DFT results

Ta3Nb3Rh2 (Pmm2)
functional: r2SCAN meta-GGA
energy of formation: -0.3 eV per atom

ScMg2 (Cmcm)
functional: r2SCAN meta-GGA
energy of formation: 0.0 eV per atom